orthorhombic TiZr3N5 (Cmc21) by r²SCAN => ΔH_f -1.80 eV/atom
Co5Pt (R32) by r²SCAN => ΔH_f -0.03 eV/atom
trigonal Ga3Se4 (P-3m1) by r²SCAN+rVV10 => ΔH_f -0.63 eV/atom
tetragonal PtW3Ti2 (P4/mmm) by r²SCAN => ΔH_f -0.40 eV/atom
orthorhombic Ni3NbP3 (Amm2) by r²SCAN+rVV10 => ΔH_f -0.67 eV/atom
orthorhombic GaCuSi2 (Imm2) by r²SCAN => ΔH_f 0.14 eV/atom
monoclinic La3Si3Sb (P2/m) by r²SCAN => ΔH_f -0.91 eV/atom
hexagonal TiO2 (titanium dioxide) (P63/mmc) by r²SCAN+rVV10 => ΔH_f -2.71 eV/atom [measured: TiO2 (rutile, P42/mnm): formation enthalpy -225.7 kcal/mol, or -3.262 eV/atom]
orthorhombic Al3Pt2Si (Cmc21) by r²SCAN => ΔH_f -0.79 eV/atom
MnCr5N3 (Cm) by PBEsol => ΔH_f -0.50 eV/atom
cubic Ru2NbLi (Fm-3m) by r²SCAN => ΔH_f -0.12 eV/atom
La8Fe4Ti4SiAs3N12 (P4mm) by r²SCAN => ΔH_f -1.45 eV/atom
MoGeBi (P2/c) by r²SCAN+rVV10 => ΔH_f -0.04 eV/atom
Mo3PN4 (R3m) by r²SCAN+rVV10 => ΔH_f -0.63 eV/atom
FeNi2Ge2As (Pnma) by r²SCAN => ΔH_f -0.17 eV/atom
monoclinic ZrZn2GeN4 (Pc) by r²SCAN => ΔH_f -0.67 eV/atom
orthorhombic Sn2Hf (Cmcm) by r²SCAN => ΔH_f -0.21 eV/atom
wurtzite beryllium telluride (P63mc), spin-paired calculation by r²SCAN+rVV10 => ΔH_f -0.46 eV/atom
triclinic HfPtTeSe6 (P1) by r²SCAN+rVV10 => ΔH_f -0.65 eV/atom
monoclinic HfAl2Te5 (P21/m) by r²SCAN+rVV10 => ΔH_f -0.67 eV/atom
monoclinic B3N3I2 (C2) by r²SCAN+rVV10 => ΔH_f -1.01 eV/atom
CuB2O4 (C2/c) by r²SCAN+U => ΔH_f -2.07 eV/atom
hexagonal Al2N (P63/mmc) by r²SCAN => ΔH_f -0.78 eV/atom
monoclinic Zr3O7 (P21/c) by r²SCAN+rVV10 => ΔH_f -3.30 eV/atom
cubic SiN2 (Pa-3) by r²SCAN => ΔH_f -0.62 eV/atom
Mn2Sc2S5 (C2/m) by r²SCAN+rVV10 => ΔH_f -1.70 eV/atom
trigonal BiZn2Au (P-3m1) by r²SCAN+rVV10 => ΔH_f 0.00 eV/atom
Fe2Ga2Te5 (C2) by r²SCAN+rVV10 => ΔH_f -0.23 eV/atom
HfZrSn2O6 (Pc) by r²SCAN+rVV10 => ΔH_f -2.83 eV/atom
hexagonal CrTaCa2C2N2 (P63/mmc) by r²SCAN => ΔH_f -0.74 eV/atom
hexagonal YBa3N3 (P63/mmc) by r²SCAN => ΔH_f -0.62 eV/atom
cubic CsP2N3F2 (P4332) by HSEsol => ΔH_f -1.49 eV/atom